r²SCAN+SOC run on orthorhombic In₃Hf₂Mg in Cmmm, No. 65, Li at the Mg position, 1 of 6 replaced finished: average DOS within approximately ±0.4 eV of the Fermi level = 0.346 states/eV per atom
HISS run on D019 Ti3Sn in P63/mmc, Ag substituting for Sn, 25% Ag (remark: doubtful: the average over energy may be far from the value at the Fermi level itself, and can even change the other way) finished: average DOS within approximately ±0.4 eV of the Fermi level = 0.592 states/eV per atom
WC run on cubic Cu₄IrNb in F4̄3m, No. 216 finished: average DOS within approximately ±0.4 eV of the Fermi level = 0.366 states/eV per atom
HISS run on hexagonal Al₂RhZr₆ in P6̄2m, No. 189, neutral Zr-on-Al antisite defect, supercell size: 27 atoms finished: average DOS within approximately ±0.4 eV of the Fermi level = 0.721 states/eV per atom
GGA-PBEsol run on WMo2Al in Fm-3m, Hg substituting for Al, 12.5% Hg finished: average DOS within approximately ±0.4 eV of the Fermi level = 0.822 states/eV per atom
PBEsol+SOC run on α-Pd₃Nb, Si at the Pd position (site 1 of 2), dopant: Si, 16.7% finished: average DOS within approximately ±0.4 eV of the Fermi level = 0.648 states/eV per atom
GGA-PBEsol run on Ca3LaZn8 in P3, neutral Zn vacancy (site 1 of 4), 36-atom cell finished: average DOS within approximately ±0.4 eV of the Fermi level = 0.535 states/eV per atom
SG4 run on HfFeB4 in Cmmm, S substituting for B (site 2 of 3), 1 in 16 finished: average DOS within approximately ±0.4 eV of the Fermi level = 0.374 states/eV per atom
GGA-PBEsol run on La6RhSb2 in P31m, neutral Sb vacancy, 27-atom cell finished: average DOS within approximately ±0.4 eV of the Fermi level = 1.203 states/eV per atom
r²SCAN run on L12 Pt₃Mn, Sb at the Pt position, 1 of 24 replaced finished: average DOS within approximately ±0.4 eV of the Fermi level = 0.566 states/eV per atom, spin polarization near the Fermi level = 17.22 %, largest single-site spin moment (m_max) = 4.163 μB
rev-vdW-DF2 run on HfMoPt4Si6 in Pm finished: average DOS within approximately ±0.4 eV of the Fermi level = 0.279 states/eV per atom
HSE12 run on orthorhombic Ga₃Zn₄AgSr₂ in C222, No. 21, Hg at the Ga position (5-fold site), 1 of 9 replaced finished: average DOS within approximately ±0.4 eV of the Fermi level = 0.320 states/eV per atom
AM05 run on L12 InPt₃ in Pm3̄m, No. 221 finished: average DOS within approximately ±0.4 eV of the Fermi level = 0.686 states/eV per atom
GGA-PBEsol run on tetragonal RhIr₂Nb in P4/mmm, No. 123, Zr at the Nb position, 1 of 8 replaced finished: average DOS within approximately ±0.4 eV of the Fermi level = 0.484 states/eV per atom
GGA-PBEsol run on rhombohedral Mo₂TaTi₂ in R3̄m, No. 166, neutral Ti-site vacancy, supercell size: 35 atoms finished: average DOS within approximately ±0.4 eV of the Fermi level = 1.105 states/eV per atom
HSE06 run on orthorhombic MoVNbSi in Ama2, No. 40 finished: average DOS within approximately ±0.4 eV of the Fermi level = 0.450 states/eV per atom, VRH shear modulus G = 120.5 GPa, Young's modulus (Voigt–Reuss–Hill average) = 307.0 GPa, maximum phonon frequency at Γ (simulation cell) = 338.0 cm⁻¹, isotropic Poisson ratio (VRH) = 0.274, longitudinal acoustic velocity (polycrystalline average) = 7.091 km s⁻¹
r²SCAN run on tetragonal CuPd₉Zr₂ in P4/mmm, No. 123, Ti at the Zr position, 1 of 4 replaced finished: average DOS within approximately ±0.4 eV of the Fermi level = 0.612 states/eV per atom
GGA-PBEsol run on rhombohedral Ni₃PtCo₃Fe in R3̄m, No. 166, Al at the Fe position, 1 of 4 replaced finished: average DOS within approximately ±0.4 eV of the Fermi level = 1.129 states/eV per atom, spin polarization near the Fermi level = -52.37 %, net μ_spin per cell = 34.51 μB, largest single-site spin moment (m_max) = 2.815 μB
GGA-PBEsol run on Zr10CrSb4As in C2, neutral Zr vacancy (6-fold site), 32-atom cell (remark: doubtful: the average over energy may be far from the value at the Fermi level itself, and can even change the other way) finished: average DOS within approximately ±0.4 eV of the Fermi level = 0.828 states/eV per atom
GGA-PBEsol run on YSc2Hf3C6 in C2/m finished: average DOS within approximately ±0.4 eV of the Fermi level = 0.466 states/eV per atom
HISS run on orthorhombic ordered In₁.₅Ga₁.₅S₄ in Imm2, No. 44, neutral S-site vacancy (site 4 of 4), supercell size: 28 atoms (remark: doubtful: the average over energy may be far from the value at the Fermi level itself, and can even change the other way) finished: average DOS within approximately ±0.4 eV of the Fermi level = 0.152 states/eV per atom
GGA-PBEsol run on tetragonal WNb₄Si₃ in I4/mcm, No. 140 finished: average DOS within approximately ±0.4 eV of the Fermi level = 0.564 states/eV per atom, VRH shear modulus G = 120.4 GPa, Young's modulus (Voigt–Reuss–Hill average) = 305.9 GPa, C11 = 412.7 GPa, C12 = 148.4 GPa, C13 = 118.6 GPa
HSE06 run on triclinic Sc₆P₂Te₃S in P1̄, No. 2, N at the P position, 1 of 6 replaced finished: average DOS within approximately ±0.4 eV of the Fermi level = 0.316 states/eV per atom
LDA run on cubic ZnCu₄Zr in F4̄3m, No. 216 finished: average DOS within approximately ±0.4 eV of the Fermi level = 0.362 states/eV per atom
MS-B86bl run on tetragonal PdFe₂Zr₅ in I4/mcm, No. 140, Mo at the Fe position, 1 of 8 replaced finished: average DOS within approximately ±0.4 eV of the Fermi level = 0.930 states/eV per atom
GGA-PBEsol run on monoclinic PtZrSi₂ in P2₁/m, No. 11, neutral Si interstitial, supercell size: 32 atoms finished: average DOS within approximately ±0.4 eV of the Fermi level = 0.329 states/eV per atom
N12 run on ZrNi2Si2 in I4/mmm finished: average DOS within approximately ±0.4 eV of the Fermi level = 0.578 states/eV per atom
r²SCAN+rVV10+SOC run on monoclinic V₈NbHf₃ in Cm, No. 8 finished: average DOS within approximately ±0.4 eV of the Fermi level = 1.728 states/eV per atom
LDA run on orthorhombic AlIn₂CoIr₂Ti₃ in Amm2, No. 38 finished: average DOS within approximately ±0.4 eV of the Fermi level = 0.653 states/eV per atom, spin polarization near the Fermi level = 0.76 %, largest single-site spin moment (m_max) = 0.252 μB
r²SCAN run on monoclinic Co₄Fe₂MnTaAs₄ in Pm, No. 6 finished: average DOS within approximately ±0.4 eV of the Fermi level = 0.512 states/eV per atom, spin polarization near the Fermi level = -9.73 %, largest single-site spin moment (m_max) = 3.715 μB, enthalpy of mixing ΔH_mix from the Pmc21 end members MnFeCo₂As₂ and TaFeCo₂As₂ = 1.858 meV per atom
GGA-PBEsol run on tetragonal Hf₂Ge in I4/mcm, No. 140, In at the Hf position, 1 of 16 replaced finished: average DOS within approximately ±0.4 eV of the Fermi level = 0.503 states/eV per atom
HSE12 run on theta-Al2Cu in I4/mcm, Na substituting for Al, 3.12% Na (remark: doubtful) finished: average DOS within approximately ±0.4 eV of the Fermi level = 0.285 states/eV per atom